Crystal & Space group & Functional & Remark & Result & experiment \\
\hline
hexagonal antiperovskite Ba$_{3}$NNa & - & r²SCAN+rVV10 & - & crystallographic density D$_{x}$ 3.49 g cm⁻³; E$_{compound}$ − E$_{competing}$ phases -23 meV per atom; atomisation energy per atom 2.94 eV/atom; N(E$_{F}$) 0.68 per eV per atom & - \\
ClF$_{2}$RbSn & Cm, monoclinic & rev-vdW-DF2 & - & magnetic moment per atom 0.0 μB per atom & - \\
lithium metagermanate (Li$_{2}$GeO$_{3}$) & Cmc2$_{1}$, orthorhombic & r²SCAN+rVV10 & - & magnetic moment per atom 0.0 μB per atom & - \\
CHg$_{2}$Ti$_{2}$ & P6$_{3}$/mmc, hexagonal & r2SCAN & - & enthalpy of formation -0.5 eV/atom & - \\
LiCr2F6 & P-31c & PBE & - & maximum local magnetic moment 2.96 μ_B; J$_{s}$ 0.80 T; spin polarization ratio at the Fermi energy (absolute value) 100 %; energy gain of the FM state over the most stable alternative spin configuration 34 meV per magnetic atom & - \\
CuF$_{4}$Pb & C2/c, monoclinic & r²SCAN+rVV10 & - & maximum local magnetic moment 0.76 μ_B; J$_{s}$ 0.00 T; energy gain of the FM state over the most stable alternative spin configuration -2 meV per magnetic atom & - \\
Cl$_{2}$Pd$_{3}$S$_{4}$ & C2/m, monoclinic & HSE06 & - & computed lowest direct bandgap 1.82 eV & - \\
Rh3In2S2 & R-3m & r2SCAN & - & shear modulus G 56 GPa; E-modulus 144 GPa & - \\
BaCe$_{2}$O$_{6}$Sr & Pmn2$_{1}$, orthorhombic & r2SCAN & - & enthalpy of formation -3.4 eV/atom & - \\
PPdZr & P$\bar{6}$2m, hexagonal & r2SCAN & - & magnetic moment per atom 0.0 μB per atom & - \\
β-lithium aluminide & Fd$\bar{3}$m, cubic & HSE06 & - & computed electronic band gap 0.0 eV & band gap = 0 eV (NaTl type, metallic, no gap) \\
CsSnI3 & Pnma & r²SCAN+rVV10 & the crystal is unstable & iodine loss energy referenced to the elemental solid 0.84 eV per I atom & - \\
TbNiGa2 & Cmmm & PBE & - & crystallographic density D$_{x}$ 8.09 g cm⁻³; E$_{compound}$ − E$_{competing}$ phases -30 meV per atom; N(E$_{F}$) 0.52 per eV per atom & - \\
zinc metaphosphate (ZnP$_{2}$O$_{6}$) & C2, monoclinic & DD-r²SCANH with spin-orbit coupling & - & computed electronic band gap 9.4 eV & - \\
Zr3Ti2Cu3H & P63/mcm & r2SCAN & - & mean atomic volume 15 Å³/atom & - \\
dicobalt phosphide (Co$_{2}$P) & P4/nmm, tetragonal & r²SCAN+rVV10 & - & crystallographic density D$_{x}$ 7.67 g cm⁻³; E$_{compound}$ − E$_{competing}$ phases 92 meV per atom; atomisation energy per atom 4.88 eV/atom; N(E$_{F}$) 0.36 per eV per atom & Co2P (Pnma): density = 7.55 g/cm³ (X-ray) \\